Calculated properties

- Mo2Ti (I4/mmm, no. 139), (110) face, 6.6 Å thick film: MVS workfunction 4.68 eV
- MoBa3O6 (C2/m, no. 12): DFT (PBEsol) lowest zone-centre optic mode frequency (negative when imaginary) 57.14 cm⁻¹
- YRuRh2C (Cmmm), Ag substituting for Rh, 1 in 12: r2SCAN meta-GGA unit-cell parameter a 5.923 Å, unit-cell edge length b 5.921 Å, lattice constant c 4.103 Å, average nearest-neighbor distance at the 2-coordinate dopant site 2.201 Å, change in average atomic volume 1.033 %
- Rh2YB2C (I4/mmm, no. 139), (100) face, 3.7 Å thick film: r²SCAN+SOC workfunction 4.13 eV
- MgCu3Zn2 (P63/mmc), (10-10) surface, 7.2 Å film: r²SCAN+D4 surface energy 1.73 J/m^2
- Sn2Al3ZnCa3 (P31m, no. 157), neutral Zn_i center, 27-site supercell, all Δμ = 0 relative to the elemental phases: DFT (PBEsol) (remark: doubtful) defect formation energy 1.36 eV
- ordered Mg0.75Zn0.25O (Pm, no. 6): r2SCAN meta-GGA (remark: doubtful: it includes the strain energy of another functional's geometry) E_form -2.60 eV atom⁻¹
- Sn3TiSSe7 (Pm, no. 6), As_Se center (site 3 of 7), on 1 of 14 sublattice sites: N12 (remark: doubtful: it includes the strain energy of another functional's geometry) energy of substitution 1.42 eV
- MnCuNaSe2 (Cm, no. 8), Zn_Cu center, on 1 of 6 sublattice sites: r²SCAN+rVV10 (remark: doubtful) net spin magnetisation per cell 0.139 μ_B, maximum local spin moment 4.229 μ_B
- Sc3RuGa2AlZn2 (Amm2): PET-MAD-S 1.6 (machine-learned potential) E_form -0.59 eV atom⁻¹
- SnPb5S5Se (P3m1, no. 156), Ag_Sn center, on 1 of 4 sublattice sites: r²SCAN+rVV10 (remark: doubtful: it includes the strain energy of another functional's geometry) energy of substitution 0.66 eV
- RbCsTeF6 (P3, no. 143), neutral Li_i center, simulation box of 27 atoms: HSE06 hybrid DFT largest displacement of a host atom 0.918 Å
- alpha-W2La2O9, As_W center (5-fold site), on 1 of 4 sublattice sites: GAM (remark: doubtful: it includes the strain energy of another functional's geometry) energy of substitution 4.04 eV
- Zn5Cd2S6Te (R3m, no. 160), neutral V_S center (site 5 of 6), 42-site supercell, all Δμ = 0 relative to the elemental phases: MS-PBEl (remark: doubtful: it includes the strain energy of another functional's geometry) defect formation energy 3.08 eV
- Al5Ga2N7 (R3m, no. 160), C_N center (site 1 of 7), 14.3% C doping: MGGAC (remark: doubtful: the moment doesn't fit the electron count, so bands are partly filled on this k-mesh) net spin magnetisation per cell 0.804 μ_B, maximum local spin moment 0.409 μ_B
- SnSe2, Cl_Se center in a sheet, on 1 of 24 sublattice sites: DFT (PBEsol) energy of substitution -0.87 eV
- Zn2HgMg2Se5 (Cm, no. 8), neutral O_i center, simulation box of 30 atoms: M06-2X calculated largest spacing between adjacent energy levels near the Fermi level 4.159 eV, calculated energy gap between occupied and unoccupied states 4.159 eV
- Ru2Mo (C2/m, no. 12), (110) face, 5.2 Å thick film: r2SCAN meta-GGA electronic density of states near the Fermi level (within about 0.2 eV) 1.108 states/eV per atom
- SnPb2SSe2 (Imm2, no. 44), (010) face, 12.0 Å thick film: MS-PBEl (remark: doubtful: it includes the strain energy of another functional's geometry) surface energy 0.09 J/m^2
- BiSnIn3 (C2/m, no. 12), (100) face, 11.4 Å thick film: HSE12s+SOC (remark: doubtful: it includes the strain energy of another functional's geometry) surface energy 0.29 J/m^2
- SnPdScLi (F-43m, no. 216), (110) face, 6.8 Å thick film: DFT-LDA (remark: doubtful: it includes the strain energy of another functional's geometry) surface energy 1.52 J/m^2
- Y2Pt3ZnGa4 (C222), Cu substituting for Pt (4-fold site), 1 in 9: BLYP electronic density of states near the Fermi level (within about 0.4 eV) 0.506 states/eV per atom
- CuAlTe2 (I-42d): BEEF-vdW bulk elastic modulus 47 GPa
- Zr4In2N (I41/amd): TM electronic density of states near the Fermi level (within about 0.4 eV) 0.622 states/eV per atom
- In6Ag4Au5 (Cm, no. 8): HSE06 hybrid DFT electronic density of states near the Fermi level (within about 0.4 eV) 0.318 states/eV per atom
- Au3In4Sn2 (I-4m2): r2SCAN meta-GGA calculated band gap E_g 0.00 eV
- AgRhMg4 (P4/mmm, no. 123), Li_Ag center, on 1 of 4 sublattice sites: r2SCAN meta-GGA (remark: doubtful) energy of substitution 0.26 eV
- WTi2Ge2 (P4/mbm, no. 127), vanadium dopant on a Ti site, on 1 of 12 sublattice sites: DFT (PBEsol) electronic density of states near the Fermi level (within about 0.4 eV) 0.498 states/eV per atom
- AlRu2Ta3 (P4/mmm, no. 123): SOGGA electronic density of states near the Fermi level (within about 0.4 eV) 0.712 states/eV per atom
- WAs2 (C2/m, no. 12), Zn_W center, on 1 of 12 sublattice sites: DFT (PBEsol) energy of substitution 1.18 eV
- Al2Cs2P2S (C2/m, no. 12), neutral P_S center, simulation box of 35 atoms: r²SCAN+rVV10 net spin magnetisation per cell 1 μ_B, maximum local spin moment 0.439 μ_B
- Bi2CoZr2Hf4 (Amm2, no. 38): PBEsol+DMFT largest long-lived d-shell local moment in the paramagnetic state 0.119 μ_B, largest unscreened (instantaneous) d-shell local moment 1.447 μ_B, quasiparticle mass renormalization 1.053